* the gas-phase ion-pair formation e⁻ + AlH(PH3) → AlH⁻ + PH3⁺ + e⁻: B2GP-PLYP-D3(BJ)//ωB97X-D3(BJ) (remark: not checked against measurements) thermodynamic threshold energy at 0 K 9.82 eV
* amorphous In-Zn oxide (In:Zn = 1:5), Zn atom (bonded to 4 O at 1.94 to 1.98 Å) (the higher in coupling of 2 such), defect-free, quenched sample 1: HSE06 on r2SCAN geometries (remark: such values missed their lab check; a learned potential made the glass) ⁶⁷Zn quadrupole coupling C_Q (eQV_zz/h) 11.8 MHz
* gas-phase dissociation RhCp(CO)(CNMe) → RhCp(CNMe) + CO, CNMe: methyl isocyanide: r2SCAN-D4//ωB97X-D3(BJ) (remark: not checked against measurements; a ground state's spin is unsure) dissociation energy at 0 K 2.65 eV
* H2O on the clean Ti-terminated TiN(111) surface, undissociated, 1.08 molecules/nm²: vdW-DF2 (remark: the same calculation in r2SCAN+rVV10 missed its lab check; at best metastable, as a reacted form is lower in r2SCAN+rVV10) E_slab+ads − E_slab − E_ads,free -0.69 eV
* hexagonal lanthanum oxide, (N_O + Vac_La) complex, charge +2, on the O site with 4 La at 2.37 to 2.45 Å, atom: O with 3 La at 2.28 to 2.32 Å, 2.5 Å from the defect: r²SCAN ground-state Bader charge of O -1.32 e, Bader charge difference Δq of O (defective minus pristine crystal) 0.04 e
* In-As bond breaking by H2O, with assistance from NH3, in the water-solvated In(OH)2(H2O)-AsH2 cluster model of InAs, 3 additional explicit waters, etchant concentration 1 mol/L, via initial coordination of the entering group to the metal: LC-ωPBE-D3(BJ)/SMD//B3LYP-D4 (remark: this method missed its lab check; includes the metal's uptake of water; the metal may hold too few waters) Gibbs energy of the third intermediate relative to the separated reactants (with the bond whole and no new group other than water on the metal, 25 °C) 32.9 kJ/mol, Gibbs free energy change from the separated reactants to the product complex at 25 °C 27.2 kJ mol⁻¹
* dissociative attachment process e + NiF2 → F + NiF⁻ in the gas phase: CCSD(T)//ωB97X-D3(BJ) (remark: not checked against measurements; a ground state's spin is unsure; an electronic state is unsure) thermodynamic threshold energy at 0 K 3.82 eV
* CH2NH adsorbed on Si-terminated TiSi(210) (axes b < c < a): detailed balance with unit sticking on RPBE//rev-vdW-DF2 (remark: the same calculation in rev-vdW-DF2 missed its lab check on binding energies) log10 of the rate constant for desorption in s⁻¹ at 200 °C 10.3, log10 of the rate constant for desorption in s⁻¹ at 300 °C 11.6, log10 of the rate constant for desorption in s⁻¹ at 400 °C 12.5
* free pair of neutral sulfur and krypton atoms, most stable electronic state found, E = 0 for the dissociated atoms: scalar-relativistic CCSD(T) (remark: not checked against measurements) two-body interaction energy at 0.4 Å separation 2120.2 eV, two-body interaction energy at 0.45 Å separation 1572.2 eV, two-body interaction energy at 0.5 Å separation 1161.3 eV, two-body interaction energy at 0.6 Å separation 650.0 eV, two-body interaction energy at 0.7 Å separation 397.2 eV, two-body interaction energy at 0.8 Å separation 260.7 eV
* beta-gallium oxide, (N_O + Vac_Ga) complex, charge +3, at a 4-fold site of Ga and a 3-fold site of O, C1 but nearly Cs symmetry, local vibrational mode: the 2nd highest of 3: PBEsol at r2SCAN's lattice (remark: its lab check passed, but had no case like this; the defect's name may not fit its relaxed structure) harmonic wavenumber 1005 cm-1
* Ge(SiH3)F2-H + H2O (aqueous Ge-H cleavage, SiGe cluster model), 3 additional explicit water molecules, pure water, associative mechanism: ωB97M-V/C-PCM//B3LYP-D4 (remark: this method missed its lab check; the change with temperature is unreliable; ωB97M-V's barriers for Ge and SiGe are far above those from measured etch rates) decadic logarithm of the Eyring–Polanyi rate per bond in s⁻¹ at 80 °C in neat water -6.0, decadic logarithm of the Eyring–Polanyi rate per bond in s⁻¹ at 160 °C in neat water -3.9
* amorphous HfO2 with 6.7 OH per nm², reaction O-[C3H9Si]* + HfCl4 → O-HfCl3* + [C3H9Si]Cl at a full inhibitor layer of (dimethylamino)trimethylsilane (bound by SiMe3(NMe2) + H* → SiC3H9* + C2H7N; 2.5 per nm²), 1.19 nm² cell, gas at 10 Pa: transition-state theory on optB88-vdW//r2SCAN+rVV10 (remark: not checked against measurements; one patch of a glass that a learned potential made; with estimated vibrations) lg(r_net / s⁻¹) per site, competing pathways excluded, T = 150 °C -1.4, lg(r_net / s⁻¹) per site, competing pathways excluded, T = 250 °C -1.4, lg(r_net / s⁻¹) per site, competing pathways excluded, T = 350 °C -1.4
* the aqueous cleavage of the Si-O bond of Si(OH)3-OZr(OH)3 (a cluster model of a silicate of Zr) by water (helped by H3PO4), 3 further explicit waters, etchant at 1 mol/L, associative path: ωB97M-V/SMD//B3LYP-D4 (remark: this method missed its lab check; the metal has fewer neighbors than in many solids, so may react far more easily than its film; the metal may hold too few waters; forms with a further bridge, which can be much lower, were left out) activation free energy at 25 °C (largest rise from the reactants or any earlier minimum) 85.8 kJ mol⁻¹, log10 of the Eyring rate constant per bond (s⁻¹) at 25 °C and 1 M etchant -2.2
* Mo(NH2)* decomposition to Mo(NH)* + H* over Mo/N-terminated β-Mo2N(001): r2SCAN+rVV10//rev-vdW-DF2 (remark: the same calculation in rev-vdW-DF2 missed its lab check) activation barrier relative to the adsorbed reactant 1.41 eV
* rock salt AlN with Cr on 8.33% of the cation sites, stress-free, one quasi-random Al44Cr4N48 cell: r²SCAN (remark: not checked against measurements; an electronic state is unsure) lattice parameter a 4.051 Å
* Ni5Al3 in Cmmm, Al on Ni's site, the 4e Ni site, with the a axis shorter than b: RPBE + dilute-defect thermodynamics (remark: not checked against measurements) effective defect formation energy in the stoichiometric compound at low temperature 1.22 eV
* clean W(110), inhibitor layer of aniline (bound by aniline → C6H6N* + ½ H2), lateral cell area: 1.48 nm²: RPBE//r2SCAN+rVV10 (remark: r2SCAN+rVV10 missed its lab check on layers' densities and losses; the full layer's count is a toss-up) saturation coverage, until sites run out or further molecules gain over 2.0 eV less than the first 2.7 molecules per nm²
* amorphous InGaZnO4 of low density (5.24 g/cm³), In atom (bonded to 5 O at 2.08 to 2.22 Å), defect-free, quenched sample 8: r²SCAN (remark: such values missed their lab check, which had only other elements; a learned potential made the glass) QCC C_Q for In-115 156 MHz, η (EFG) 0.20
* brookite TiO2 with 1 Sn for Ti in 8 formula units, stress-free: PBEsol (remark: the same calculation in r2SCAN+rVV10 missed its lab check; these methods wrongly put other TiO2 phases below rutile; the brookite cell's phonons weren't tested) total energy referenced to the rutile polymorph -20.7 meV per formula unit
* gas-phase dissociation AlMe2(StBu) → AlMe2 + StBu: B2GP-PLYP-D3(BJ)//ωB97X-D3(BJ) (remark: not checked against measurements) dissociation energy at 0 K 3.95 eV
* N at the Σ11 (113) symmetric tilt boundary about [1-10] in fcc Ir, interstitial, 2.72 solute atoms/nm²: r2SCAN + Landauer transport (remark: this method missed its lab check on pure metals' clean boundaries; may not be converged) solute contribution to the specific grain boundary resistance 0.081 fΩ m², area-normalized resistance 0.366 fΩ m², mean probability of electron backscattering at the interface 42.7 %, specific Landauer conductance (per unit area) 1.168 ×10¹⁵ S/m²
* silanol-terminated SiO2(101) in the α-cristobalite structure, αOH = 4.9 OH/nm² (single silanols only), reaction O-H* + SiH(NMe2)3 → O-Si(NMe2)3* + H2 (first ligand exchange), 1.63 nm² slab cell: ωB97M-V//r2SCAN+rVV10 (remark: r2SCAN+rVV10 missed its lab check on barriers) energy barrier measured from the adsorbed state 1.95 eV, energy of the transition state above the separated reactants 0.97 eV, reverse reaction barrier relative to the adsorbed product state 2.91 eV, energetic span of the reaction path, desorption included (largest rise from any state to a later one) 1.95 eV
* free pair of neutral krypton and tin atoms, lab energies for Sn on stationary Kr, classical scattering off the repulsive wall of the lowest electronic state found: scalar-relativistic r2SCAN (remark: not checked against measurements) nuclear stopping cross section at 242 eV 614 eV Å², nuclear stopping cross section at 725 eV 1130 eV Å², nuclear stopping cross section at 2417 eV 2090 eV Å², nuclear stopping cross section at 7250 eV 3280 eV Å²
* silicon, W_i defect, charge +1, spin 1/2, about C3v symmetry, nucleus: Si with 4 Si at 2.35 to 2.36 Å, 6.09 Å from the atom with the most spin, mean of 6 alike: DD-PBE0 on HSE06 geometries (remark: sensitive to the k-mesh; the isotropic part lacks core polarization) ²⁹Si Fermi contact term -4.16 MHz, axial spin-dipolar term b of the ²⁹Si A-tensor (A∥ = a_iso + 2b) -0.62 MHz